Simulation summary

crystal	space group	case	method	remark	result
SrPbZrNbO6	I-4	-	PBEsol	-	Fermi-level density of states 0.338 states/eV per atom
cubic Fe4ZrSr	F-43m	at 12 GPa	revPBE	-	Fermi-level density of states 0.959 states/eV per atom; near-E_F spin polarization -0.76 %; highest spin moment of any atom 1.774 Bohr magnetons
trigonal Zr2HfCN2	P3m1	at 6 GPa	PBEsol	-	Fermi-level density of states 0.309 states/eV per atom
simple cubic Sb	-	-	AM05	-	Fermi-level density of states 0.461 states/eV per atom; avg. Fermi velocity v_F 16.50 10⁵ m/s
LiAuSb	F-43m	-1.5% uniaxial strain along [110]	LDA	-	Fermi-level density of states 0.397 states/eV per atom; avg. Fermi velocity v_F 8.409 10⁵ m/s; energy difference ΔE with respect to the unstrained lattice 0.234 meV per atom; uniaxial stress (tension positive) -0.173 GPa
RuRh	Pm-3m	-	PBE	doubtful	Fermi-level density of states 1.697 states/eV per atom
trigonal SiTe2	P-3m1	-	r²SCAN	-	Fermi-level density of states 0.416 states/eV per atom; avg. Fermi velocity v_F 5.356 10⁵ m/s
cubic NiFe3N	Pm-3m	uniaxial strain ∥ [110]: +1.5%	revTPSS	-	Fermi-level density of states 0.803 states/eV per atom; near-E_F spin polarization -65.17 %; highest spin moment of any atom 2.426 Bohr magnetons
monoclinic Al2CuAg	P2/m	-2.4% equibiaxial strain in (001)	PBE	-	Fermi-level density of states 0.321 states/eV per atom; avg. Fermi velocity v_F 9.111 10⁵ m/s; energy difference ΔE with respect to the unstrained lattice 6.144 meV per atom; direction-averaged in-plane stress σ_ip (positive for tension) -2.165 GPa
tetragonal ordered Zn0.5Cd0.5O	P4/mmm	-	PBEsol	-	Fermi-level density of states 0.056 states/eV per atom
C54 TiSi2	Fddd	-	LDA	-	Fermi-level density of states 0.390 states/eV per atom
cubic ordered Sn0.375Ge0.625	P-43m	in the Sn3Si5 lattice	LDA	-	Fermi-level density of states 0.018 states/eV per atom
tetragonal VBiPb2O6	P4/mmm	-	PBE	not the ground state	Fermi-level density of states 0.117 states/eV per atom; near-E_F spin polarization 54.95 %; highest spin moment of any atom 0.946 Bohr magnetons
CaFeO2	P4/mmm	on the lattice of CaCuO2	PBE	-	Fermi-level density of states 0.482 states/eV per atom; avg. Fermi velocity v_F 3.316 10⁵ m/s; near-E_F spin polarization -68.37 %; highest spin moment of any atom 2.689 Bohr magnetons
hexagonal Mo3NbN4	P-6m2	-	PBE	-	Fermi-level density of states 0.323 states/eV per atom
Heusler MgNi2In	Fm-3m	+0.75% biaxial strain in the (001) plane	PBEsol	-	Fermi-level density of states 0.602 states/eV per atom; avg. Fermi velocity v_F 5.839 10⁵ m/s